compound	case	method	remark	result
hydroxylated (-111) surface of monoclinic HfO2 with 2.3 terminal and 2.3 bridging OH groups per nm²	C atom (in C7H12HfNO; bonded to H, 2 C and Hf; one of 5 alike) of the adsorbed product of the step O-Hf(C5H5)(NMe2)2* + H2O → O-Hf(C5H5)(NMe2)(OH)* + HNMe2 (earlier: HfCp(NMe2)3 binds at O-H and loses NMe2 as HNMe2), coverage 0.76 per nm²	r2SCAN ΔSCF on r2SCAN+rVV10 geometries	its lab check passed, but had no case like this; the product may have lower forms	C 1s XPS binding energy referred to the vacuum level of the surface before adsorption and calibrated to a single measured peak 289.89 eV
Mo((CH3)3CN)2(N(CH3)2)2 adsorbed on Si-terminated Mo3Si(110)	-	detailed balance with unit sticking on optB88-vdW//rev-vdW-DF2	the same calculation in rev-vdW-DF2 missed its lab check on binding energies	log10 of the desorption rate constant in s⁻¹ at 200 °C -8.9; log10 of the desorption rate constant in s⁻¹ at 300 °C -3.2; log10 of the desorption rate constant in s⁻¹ at 400 °C 0.8
clean Si(001)-2×1	reaction SiHCl(g) → SiHCl* (addition to dangling bonds; the Si atom bridges the two sites) at neighbouring atoms of two dimers in one row (bare Ge and bare Ge), 2.36 nm² cell	rev-vdW-DF2//r2SCAN+rVV10	not checked against measurements; a state with two lone dangling bonds may have a lower, spin-polarized form	reaction energy from separated reactants to product -2.25 eV
alpha-quartz SiO2	silicon-site mercury, net spin 0 μB at charge 0 and 1 μB at charge -1, in a metastable form at charge 0	DFT-r2SCAN	a lower electronic state was found; such values missed their lab check	E_rel (q = 0, from the q = -1 geometry) 0.76 eV; E_rel (q = -1, from the q = 0 geometry) 1.26 eV
3R-InSe	selenium-site oxygen, on the 3a site with 3 In neighbours at a mean 2.65 Å, in the growth that favours it most, with chemical potentials relative to the elements of -3.19 eV for O and -1.31 eV for Se	r2SCAN+rVV10 with HSE06 band edges	not checked against measurements	defect formation energy ΔH_D,q (q = 0, E_F = E_V) 0.95 eV; midgap formation energy 0.95 eV
the gas-phase reaction WF6 + C6H5OH → W(OC6H5)F5 + HF	second reactant: a molecular model of a phenolic hydroxyl; surface modeled: an oxidised carbon mask, or a resist	r2SCAN-D4//ωB97X-D3(BJ)	not checked against measurements	reaction enthalpy ΔH_r (298 K) -2.7 kJ/mol
amorphous MoO3 with 4.1 OH/nm² (model of the native oxide on Mo)	bis(acetylacetonato)dicarbonylruthenium adsorbed, 1.46 nm² cell	r2SCAN+rVV10	not checked against measurements; one patch of a glass that a learned potential made	molecular adsorption energy (negative if bound) -1.25 eV
non-crystalline InGaZnO4	O atom (neighbours Ga at 1.85 Å (which has 4 O), Zn at 2.04 Å (5 O), In at 2.22 Å (5 O), Zn at 2.37 Å (5 O); 3.62 Å from the defect) at an O vacancy holding one H (charge -1; as H on metal; the missing O was bonded to 3 In and 1 Zn; nearest metals Zn at 1.7 Å, In at 2.0 Å, In at 2.3 Å, In at 2.3 Å and Zn at 3.0 Å)	HSE06 on r2SCAN geometries	such values missed their lab check; a learned potential made the glass; it may ionize in a larger cell; metals trap two of the electrons, and in HSE06 such forms are almost never as stable as charge +1	¹⁷O quadrupole coupling C_Q (eQV_zz/h) 3.57 MHz; asymmetry η_Q of the quadrupole coupling tensor 0.85